Simulation summary

## Si vacancy near the interface of SiO<sub>2</sub> on the (1-100) face of 4H-SiC, depth 1.0 Å on the 4H-SiC side of interface 1, 3C+1O coordination
HISS results
remark: one site in one model; shallow levels aren't counted; the defect moves or rebonds away from this site; includes a wider rearrangement of the stack
thermodynamically stable charge state with E<sub>F</sub> at the 4H-SiC valence band maximum: 3 e
q at E<sub>F</sub> = E<sub>CBM</sub> (4H-SiC): -1 e